[r2SCAN] LaMnSi3 (I4mm): lowest Γ-point phonon frequency excluding acoustic modes (imaginary reported as negative) = 138.2 cm⁻¹
[PBEsol] GaPOS3 (P1), +2.4% strain applied along the [001] axis: ε(0) = 7.8
[r2SCAN+D3(BJ)] ScV3O4Br4 (Fmm2): E_f = -2.33 eV atom⁻¹
[r2SCAN] Pt5Ni (Amm2): near-Fermi-level density of states (DOS, window half-width ≈ 0.4 eV) = 1.205 states/eV per atom, spin polarisation in the vicinity of the Fermi level = -27.83 %, maximum site-projected spin moment = 1.156 Bohr magnetons
[AM05] Ac4N2SeO2 (C2/m) (remark: doubtful: it includes the strain energy of another functional's geometry): mixing energy relative to Ac4N2O3 and Ac4N2Se3 in the C2/m structure = 58.40 meV/atom
[PBEsol+DMFT] VCu7 (Fm-3m): maximum long-time d-shell magnetic moment in the paramagnetic phase = 2.906 Bohr magnetons, max. instantaneous d moment = 3.200 Bohr magnetons
[PET-MAD-S 1.6 (machine-learned potential)] Ti5NbC3N3 (P3m1): shear modulus (VRH average) = 169.1 GPa, Young's modulus (Voigt–Reuss–Hill average) = 418.5 GPa, C11 = 477.4 GPa, C12 = 145.8 GPa, C13 = 169.4 GPa, C33 = 468.4 GPa
[PBEsol] LuGaNb2O8 (Cm): shear modulus (VRH average) = 45.88 GPa, Young's modulus (Voigt–Reuss–Hill average) = 125.6 GPa, Γ-point frequency of the computational cell's topmost phonon branch = 885.3 cm⁻¹, mixing energy relative to GaNbO4 and LuNbO4 in the C2/m structure = 36.94 meV/atom, Poisson's ratio from the Hill-averaged bulk and shear moduli = 0.368, longitudinal wave velocity of the polycrystalline aggregate = 6.222 km/s
[optB88-vdW] Ca2Rh3Pd (R-3m) (remark: doubtful: it includes the strain energy of another functional's geometry): E_f = -0.59 eV atom⁻¹
[HSE06+D3(BJ)] TaTiMoS6 (P3m1): E_f = -1.25 eV atom⁻¹
[HSE06] Au2CuIn (I4/mmm): E_f = -0.15 eV atom⁻¹
[PBEsol] TiIn (P4/mmm) (remark: without LO-TO splitting): highest phonon wavenumber at q = 0 (without LO–TO splitting) = 241 cm⁻¹
[SCAN] CaO (Cmcm): ΔE relative to the B1 phase = 105.6 meV/atom
[SevenNet-0 (machine-learned potential)] La2GaNiB2N2 (P-4m2): volume per atom = 13.4 Å³/atom
[HSE06] RhPt2Al2 (P-3m1): volume per atom = 14.9 Å³/atom
[rev-vdW-DF2] Ca2AuPd (P4/mmm): lowest Γ-point phonon frequency excluding acoustic modes (imaginary reported as negative) = 38.67 cm⁻¹
[r2SCAN] CaNiCu (Imma): near-Fermi-level density of states (DOS, window half-width ≈ 0.2 eV) = 0.338 states/eV per atom, direction-averaged ωp = 3.611 eV, ρ × λ (directional average) = 19.22 10⁻¹⁶ Ω m²
[SCAN+rVV10] Ba3Sc4O9 (R-3) (remark: doubtful: it includes the strain energy of another functional's geometry): E_f = -3.65 eV atom⁻¹
[optB86b-vdW] PbSiGe6 (I-4), +1% biaxial strain in the (001) plane: calculated VBM–CBM gap = 0.00 eV
[rVV10] MgBiSbF12 (P1), +3% biaxial strain in the (001) plane, other dimensions held: lowest Γ-point phonon frequency excluding acoustic modes (imaginary reported as negative) = 63.85 cm⁻¹
[PBEsol] Cs5AgCl4 (I4/mmm), +1.6% strain applied along the [001] axis: lowest Γ-point phonon frequency excluding acoustic modes (imaginary reported as negative) = 16.29 cm⁻¹
[r2SCAN] VCo2Zn (P4/mmm): near-Fermi-level density of states (DOS, window half-width ≈ 0.2 eV) = 1.058 states/eV per atom, average vF = 1.816 10⁵ m/s
[r2SCAN] Cs2KOI (P4/mmm): E_f = -1.44 eV atom⁻¹
[HSE06] Pt3Ag2 (P-3m1) (remark: without LO-TO splitting): highest phonon wavenumber at q = 0 (without LO–TO splitting) = 174 cm⁻¹
[PBEsol] Ca2IrCdC (P4/mmm): E_f = -0.30 eV atom⁻¹
[r2SCAN+D3(BJ)] Cd2Ga2O5 (R3m): E_f = -1.58 eV atom⁻¹
[PBEsol] LaIrSb2 (P4/nmm): volume per atom = 24.1 Å³/atom
[HSE06] VW2MoSi8 (P4/mmm): near-Fermi-level density of states (DOS, window half-width ≈ 0.4 eV) = 0.180 states/eV per atom
[MEAM (force field)] Mg5Y (Cmmm), +3.6% [001]/[100] shear strain: E(ε) − E(0) = 2.433 meV/atom, shearing stress = 0.898 GPa
[OFR2] LiLuNiSn (F-43m), +2% biaxial strain in the (001) plane: volume per atom = 16.7 Å³/atom
[r2SCAN] InGaNAs (R3m), -1% biaxial strain in the (0001) plane: lowest Γ-point phonon frequency excluding acoustic modes (imaginary reported as negative) = 34.33 cm⁻¹
[PBEsol] MgCd2S3 (P-3m1), +3% biaxial strain parallel to (0001): calculated VBM–CBM gap = 0.77 eV